First-principles data

crystal; symmetry; theory; N(E_F) with SOC [per eV per atom]
monoclinic PtZn₈Ga₂; C2/m, monoclinic; DFT (r2SCAN); 0.24